Computed values

R-3m CuRhO2(01-12) on I-4 ZnAl2Te4(100) by r2SCAN+rVV10 => interfacial work of separation 0.782 J m⁻², minimum interfacial distance 1.80 Å, interface dipole potential step ΔV -0.670 eV
TmIn3 (110) [Pm-3m]/Zr5Te4 (100) [I4/m] stack by r2SCAN+rVV10 => interfacial work of separation 1.11 J m⁻², minimum interfacial distance 2.90 Å, work function difference (TmIn3 minus Zr5Te4) 0.00524 eV
Al4C3 (0001) [R-3m]/ZnO (11-20) [P63mc] stack, fit 3 by r2SCAN+rVV10 => interfacial work of separation 1.55 J m⁻², minimum interfacial distance 1.83 Å, interface dipole potential step ΔV -0.619 eV
AlInN2 (110) [Pmc21] [wurtzite (10-10)]/RbF (100) [Fm-3m] stack, fit 2 by r2SCAN+rVV10 => interfacial work of separation 0.856 J m⁻², minimum interfacial distance 1.79 Å, interface dipole potential step ΔV 2.57 eV
two-layer As2PO5(OH) by r2SCAN+rVV10 => work of adhesion 0.201 J m⁻², shear-mode force constant per unit area 17.4 GPa/nm, interlayer gap d_gap (nucleus to nucleus) 1.59 Å
SrSiO3 (10-1) [C2/c]/GeSb2Te4 (0001) [R-3m] stack by r2SCAN+rVV10 => interfacial work of separation 0.294 J m⁻², minimum interfacial distance 2.97 Å, interface dipole potential step ΔV -0.0657 eV
R-3m MoB2(10-14) on I4/mmm MoSi2(110) by r2SCAN+rVV10 => interfacial work of separation 3.28 J m⁻², minimum interfacial distance 2.11 Å, work function difference (MoB2 minus MoSi2) 0.641 eV
FeAs2 (010) [Pnnm]/CuInSe2 (103) [I-42d] stack by r2SCAN+rVV10 => interfacial work of separation 0.892 J m⁻², minimum interfacial distance 2.57 Å, interface dipole potential step ΔV -0.229 eV
Ag3Sn (001) [Pmmn]/Cs (100) [Im-3m] stack by r2SCAN+rVV10 => interfacial work of separation 0.940 J m⁻², minimum interfacial distance 3.39 Å, work function difference (Ag3Sn minus Cs) 2.36 eV
Zn (0001) [P63/mmc]/MgTe2O5 (010) [Pbcn] stack by r2SCAN+rVV10 (remark: this method failed a lab check: work of separation) => interfacial work of separation 0.501 J m⁻²
CaMg2Sb2 (0001) [P-3m1]/Sb2Te2Se (0001) [R-3m] stack, fit 2 by r2SCAN+rVV10 => interfacial work of separation 0.390 J m⁻², minimum interfacial distance 3.07 Å, interface dipole potential step ΔV -0.0176 eV
NbPd3 (001) [I4/mmm]/Bi2Se3O10 (100) [C2/c] stack by r2SCAN+rVV10 (remark: this method failed a lab check: work of separation) => interfacial work of separation 3.91 J m⁻²
Fm-3m LiBr(110) on Pmc21 AlGaN2(100) [wurtzite (11-20)] by r2SCAN+rVV10 => interfacial work of separation 0.874 J m⁻², minimum interfacial distance 1.91 Å, interface dipole potential step ΔV -0.530 eV
F-43m NbRuSb(110) on I-42d CuInS2(110) by r2SCAN+rVV10 => interfacial work of separation 1.91 J m⁻², minimum interfacial distance 2.40 Å, interface dipole potential step ΔV -0.868 eV
TiAl (101)/Al-ended Ti2AlC (0001) interface by r2SCAN+rVV10 => interfacial work of separation 3.05 J m⁻², adhesion work (no more than twice the surface energy of the metal) 3.05 J m⁻², contact angle θ 60.8 deg, interfacial separation 2.35 Å
CoS2 (100) [Pa-3]/Al (100) [Fm-3m] stack by r2SCAN+rVV10 => interfacial work of separation 1.30 J m⁻², minimum interfacial distance 2.30 Å, work function difference (CoS2 minus Al) 0.611 eV
Zr (10-11) [P63/mmc]/InP (110) [F-43m] stack by r2SCAN+rVV10 (remark: this method failed a lab check: work of separation) => interfacial work of separation 3.08 J m⁻²
Fm-3m SrS(100) on I4/mmm Ba2ZrO4(001) by r2SCAN+rVV10 => interfacial work of separation 1.19 J m⁻², minimum interfacial distance 2.65 Å, interface dipole potential step ΔV 1.65 eV
MgO (100) [Fm-3m]/BiInO3 (110) [Pna21] stack by r2SCAN+rVV10 => interfacial work of separation 0.579 J m⁻², minimum interfacial distance 2.12 Å, interface dipole potential step ΔV 0.121 eV
TiAl3 (001) [I4/mmm]/W (110) [Im-3m] stack by r2SCAN+rVV10 => interfacial work of separation 5.41 J m⁻², minimum interfacial distance 2.62 Å, work function difference (TiAl3 minus W) -0.575 eV
MgI2 (0001) [P-3m1]/BaSiO3 (001) [P212121] stack by r2SCAN+rVV10 => interfacial work of separation 0.252 J m⁻², minimum interfacial distance 3.31 Å, interface dipole potential step ΔV -0.0174 eV
KMgF3 (100) [Pm-3m]/BaTiO3 (100) [Amm2] stack, fit 4 by r2SCAN+rVV10 => interfacial work of separation 0.829 J m⁻², minimum interfacial distance 2.10 Å, interface dipole potential step ΔV -0.466 eV
Pnma MoGe2(100) on P21/c La2SiO5(010) by r2SCAN+rVV10 (remark: this method failed a lab check: work of separation) => interfacial work of separation 0.897 J m⁻²
Fm-3m CaO(100) on R-3c AlF3(11-20), fit 2 by r2SCAN+rVV10 => interfacial work of separation 0.884 J m⁻², minimum interfacial distance 1.83 Å, interface dipole potential step ΔV -4.39 eV